Computed values

2H-MoTe2 in P63/mmc, In on Mo's site
functional: r2SCAN+rVV10
remark: this charge state isn't settled
distance from the In atom to its nearest neighbour, Te (charge +2): 2.83 Å
displacement of the In atom from the lattice site (charge +2): 0.23 Å
distance from the In atom to its nearest neighbour, Te (charge 0): 2.82 Å
displacement of the In atom from the lattice site (charge 0): 0.26 Å
distance from the In atom to its nearest neighbour, Te (charge -1): 2.85 Å
displacement of the In atom from the lattice site (charge -1): 0.11 Å

the gas-phase ion-pair formation e⁻ + SO3 → SO2⁺ + O⁻ + e⁻
functional: CCSD(T)//ωB97X-D3(BJ)
remark: not checked against measurements
thermochemical threshold energy at 0 K: 14.34 eV

hydrogen interstitial (H_i) in amorphous In-Ga oxide with In:Ga = 1:5, defect charge -1, hydroxyl bridging Ga and In via its O, with bonds of 1.94 and 2.18 Å respectively, H to next O 2.31 Å
functional: DFT (r2SCAN)
remark: a learned potential made the glass; this method's wavenumbers just missed their lab check
harmonic O-H stretch wavenumber: 3756 cm-1
O-H bond length: 0.965 Å
Bader charge of H: 0.57 e

bare WC(0001), ending in W, inhibitor layer of aniline (bound by aniline → C6H6N* + ½ H2), 0.88 nm² periodic slab model
functional: optB88-vdW//r2SCAN+rVV10
remark: r2SCAN+rVV10 missed its lab check on layers' densities and losses; another form of the layer is likelier
saturation coverage (until sites run out or further molecules gain over 2.0 eV less than the first): 3.4 molecules per nm²

C2H4_ads on ruthenium (10-15)
functional: rev-vdW-DF2
shortest bond from adsorbate C to surface Ru: 2.13 Å
longest C-H bond length within the adsorbate: 1.14 Å
C-C bond length within the adsorbate: 1.44 Å

In-Zn-O in the amorphous phase (In:Zn at. ratio 1:5), Zn atom (bonded to 4 O; 3.50 Å from the defect) at an O vacancy (charge 0; the missing O was bonded to 4 Zn; nearest metals Zn at 1.7 Å, Zn at 1.9 Å, Zn at 2.1 Å, Zn at 2.8 Å and Zn at 2.9 Å)
functional: DFT (r2SCAN)
remark: such values missed their lab check; a learned potential made the glass; it may ionize in a larger cell
quadrupole coupling C_Q of ⁶⁷Zn: -20.4 MHz
field-gradient asymmetry η: 0.48

an isolated pair of neutral Ni and Xe atoms, lowest electronic state found, relative to the separate atoms
functional: scalar-relativistic LDA
remark: not checked against measurements
interaction energy (1.3 Å apart): 36.50 eV
interaction energy (1.4 Å apart): 22.55 eV
interaction energy (1.5 Å apart): 13.58 eV
interaction energy (1.6 Å apart): 7.801 eV
interaction energy (1.8 Å apart): 1.836 eV
interaction energy (2 Å apart): -0.291 eV

zinc-blende GeSi in F-43m, Fe on Si's site
functional: r2SCAN with HSE06 band edges
remark: less sure for a partly filled d or f shell; this method missed its lab check
transition level above valence band (0/-1): 0.68 eV
transition level below conduction band (0/-1): 0.41 eV

wurtzite Al0.75Sc0.25N doped with 16.7% La on the cation sites, (0001) film, in-plane biaxial strain 0%, a single quasi-random Al28Sc12La8N48 configuration
functional: r2SCAN+rVV10
density: 4.174 g/cm³
effective polar phonon frequency (perpendicular to c): 486 cm-1
effective polar phonon frequency (along c): 418 cm-1

an O vacancy in amorphous In-Ga-Zn oxide (In:Ga:Zn = 3:1:1), 168-atom sample no. 4
functional: r2SCAN + transition-state theory
remark: a learned potential made the glass; not checked against measurements; the highest saddle's energy is only estimated
log10 of the defect's diffusivity in cm²/s (charge +2, at 100 °C): -19.6
log10 of the defect's diffusivity in cm²/s (charge +2, at 200 °C): -16.1
log10 of the defect's diffusivity in cm²/s (charge +2, at 300 °C): -13.7
log10 of the defect's diffusivity in cm²/s (charge +2, at 400 °C): -12.1

Ca-deficient perovskite CaTiO3 with 1 Ca-site vacancy and 2 Ca-site La per 8 f.u., lowest-energy configuration found, zero stress, space group Pmm2
functional: r2SCAN+rVV10
remark: not checked against measurements
share of O in the valence band edge: 0.95
share of Ti in the conduction band edge: 0.93

bare silicon (001) surface with a 2×1 reconstruction, band of the Si-H stretch of SiH bonded to three Si (one mode per cell) at the reacting site after the step BH3(g) → BH2* + H* (at the two atoms of one dimer (bare Si and bare Si)), slab model with a cell area of 2.4 nm²
functional: r2SCAN+rVV10
remark: not checked against measurements; this method's intensities are noisy on Si and Ge, and weak ones by twofold or more; the product may have lower forms
infrared intensity (per cell, field normal to the surface): 6.7 km/mol

amorphous In-Ga-Zn oxide (In:Ga:Zn = 3:1:2), Zn atom (bonded to 4 O; 2.91 Å from the defect) at an O vacancy (charge +2; the missing O was bonded to 2 In, 1 Ga and 1 Zn; nearest metals In at 2.1 Å, In at 2.3 Å, Ga at 2.4 Å, Zn at 2.9 Å and Ga at 3.3 Å)
functional: LAK on r2SCAN geometries
remark: such values missed their lab check; a learned potential made the glass; includes a lasting rearrangement of the glass
quadrupole coupling C_Q of ⁶⁷Zn: -32.2 MHz

titanium aluminum nitride (Ti2AlN) in P6_3/mmc, no. 194, Ru diffusion by exchange with a vacancy, substituting for Al, as a complex with a vacant Al site
functional: PBEsol on r2SCAN geometries
remark: not checked against measurements
solute-vacancy binding energy (positive if they attract): -0.01 eV

[Ge(C2O4)(OH)2(H2O)2] in aqueous solution, octahedral, singlet, ligand bound by 2 carboxyl O; ligand, in any protonation state: oxalate
functional: B3LYP-D4/C-PCM with no outer waters
highest harmonic wavenumber: 3793 cm-1

Ruddlesden-Popper Sr2TiO4 with 2 Hf for Ti in 4 formula units, lowest arrangement found, stress-free, space group P21/c
functional: r2SCAN+rVV10
remark: not checked against measurements
effective coordination number of Hf: 6
largest displacement of Hf from its ideal site: 0.00 Å
mean bond length of Ti: 1.956 Å
shortest bond of Ti: 1.937 Å
effective coordination number of Ti: 6
largest displacement of Ti from its ideal site: 0.00 Å

two-atom system of uncharged Sr and Xe in free space, lowest electronic state found, unrestricted calculation
functional: scalar-relativistic Hartree-Fock
remark: unlike r2SCAN's
net number of unpaired spins (0.6 Å apart): 2
net number of unpaired spins (1.1 Å apart): 2
net number of unpaired spins (1.2 Å apart): 4
net number of unpaired spins (1.3 Å apart): 4

gas-phase reaction ZrCl4 + H2S → ZrCl3(SH) + HCl
functional: PBE0-D3(BJ)
magnitude of the transition state's imaginary frequency: 169 cm-1
S-H distance in the transition state (breaking bond): 1.831 Å
Zr-Cl distance in the transition state (breaking bond): 2.783 Å
Cl-H distance in the transition state (forming bond): 1.422 Å
Zr-S distance in the transition state (forming bond): 2.563 Å

gaseous GeMe3(OAc)
functional: PBE0-D3(BJ)
dipole moment: 1.98 D
HOMO energy: -7.60 eV
theoretical HOMO-LUMO gap: 7.30 eV
zero-point energy: 424.7 kJ/mol
standard entropy at 298 K: 459 J/(mol K)
harmonic wavenumber of the strongest infrared band: 1322 cm-1

two-atom system of uncharged Ni and Rb in free space, lowest electronic state found, classical scattering, repulsive part of the potential, Ni projectile on a stationary Rb target, lab-frame energy
functional: scalar-relativistic r2SCAN
remark: not checked against measurements
nuclear stopping cross section (at 169 eV): 300 eV Å²
nuclear stopping cross section (at 506 eV): 575 eV Å²
nuclear stopping cross section (at 1687 eV): 1090 eV Å²
nuclear stopping cross section (at 5060 eV): 1690 eV Å²

HF adsorbed on graphite(0001), molecularly adsorbed at 0.77 per nm²
functional: r2SCAN+rVV10
deformation energy of the surface: 0.00 eV
deformation energy of the adsorbate: 0.01 eV
interaction energy of the deformed adsorbate and surface: -0.16 eV
nonlocal dispersion term of the adsorption energy: -0.05 eV
zero-point energy change on adsorption: 0.03 eV
highest harmonic wavenumber of the adsorbate: 3932 cm-1

gas-phase reaction MoOBr → MoO + Br
functional: a collision-limit estimate on ωB97M(2)//PBE0-D3(BJ) with Lindemann falloff
remark: not checked against measurements
log10 of an upper bound on the rate constant in s⁻¹ (300 °C, in 100 Pa of N2): -27.4

decomposition of surface-bound CHOH to surface-bound HCO and hydrogen adatom on Mo(111)
functional: rev-vdW-DF2
O-H distance in the transition state (breaking bond): 1.33 Å
magnitude of the transition state's imaginary frequency (rigid slab): 1358 cm-1
net Bader charge on the adsorbate in the transition state: -1.06 e
zero-point correction to the forward barrier: -0.20 eV

underdense amorphous InGaZnO4 of density 5.53 g/cm³, H atom (neighbours Ga at 1.54 Å (which has 3 O); nearest O at 2.76 and 2.80 Å) at an O vacancy holding one H (charge 0; as H on metal; the missing O was bonded to 3 In and 1 Ga; nearest metals Ga at 1.9 Å, In at 2.6 Å, In at 2.6 Å, In at 3.2 Å and Ga at 3.2 Å)
functional: LAK on r2SCAN geometries
remark: a learned potential made the glass; this form is never the stable one in HSE06
net s spin on the atom (in its PAW sphere): 0.006 electrons